{"formula": "amorphous InGaZnO4 of low density (4.75 g/cm³)", "case": "Ga atom (neighbours O at 1.80, 1.81, 1.84 and 1.88 Å; nearest metal In at 2.99 Å; 2.21 Å from the defect) at an O vacancy (charge +2; the missing O was bonded to 3 In and 1 Ga; nearest metals In at 2.0 Å, Ga at 2.2 Å, In at 2.4 Å, In at 2.8 Å and Zn at 3.5 Å)", "xc": "HSE06 on r2SCAN geometries", "remark": "such values missed their lab check; a learned potential made the glass", "quadrupole coupling C_Q of ⁷¹Ga [MHz]": 11.9, "field-gradient asymmetry η": 0.68}